First-principles data

Calculations on hexagonal NbPtCu (space group P-6m2) with DFT-r2SCAN yield an elastic constant (C11) of 363 GPa, an elastic constant (C12) of 216 GPa, an elastic constant (C13) of 106 GPa, an elastic constant (C33) of 437 GPa and an elastic constant (C44) of 49.4 GPa.

With DFT-r2SCAN, we obtain for monoclinic Sr2InHfO6 (space group P21/c) an elastic constant (C46) of -1.6 GPa.